r2SCAN predicts that Pd_i in Zr6Pd16Si7 [No. 225] has a binding energy of one added Pd atom of 0.34 eV, a volume that one added Pd atom takes up of 12.4 Å³ and a change of the cell's net moment with one Pd atom added of 0.00 μB.